First-principles data

Q: What does optB88-vdW//rev-vdW-DF2 give for TaBr3(ads) on TaSi2(10-12) with Si termination (remark: the same calculation in rev-vdW-DF2 missed its lab check; the surface itself rearranges)?
A: The binding energy to the surface (negative if bound) is -4.52 eV and the formation energy (reference species: Ta(s), HBr(g), H2(g)) is -4.66 eV.

Task: estimate the optB88-vdW//rev-vdW-DF2 result for PF3 adsorbed on Co/Si-terminated CoSi(100) precovered with 15.4 Si per nm² (1.17 nm² cell) (remark: the same calculation in rev-vdW-DF2 missed its lab check on clean surfaces).
Answer: binding energy to the surface (negative if bound) -0.29 eV and change in adsorbate binding energy from the clean surface (positive = weakened, negative = strengthened) 1.55 eV

Task: estimate the ωB97M-V//r2SCAN+rVV10 result for H2O adsorbed on OH-terminated amorphous HfO2 (6.7 OH nm⁻²) (molecular adsorbate, areal density 0.84 nm⁻²) (remark: not checked against measurements; one small patch, and a learned potential made the glass).
Answer: ΔE_ads (negative means binding) -0.90 eV

Q: What does rev-vdW-DF2//r2SCAN+rVV10 give for Mo(CO)6 adsorbed at the a-Si3N4 surface with 4.3 nm⁻² NH2 and 4.3 nm⁻² NH (molecular adsorbate, areal density 0.86 nm⁻²) (remark: not checked against measurements; one small patch, and a learned potential made the glass; the surface is metastable, as it has a lower form; at best metastable, as a reacted form is lower in r2SCAN+rVV10)?
A: The ΔE_ads (negative means binding) is -0.40 eV.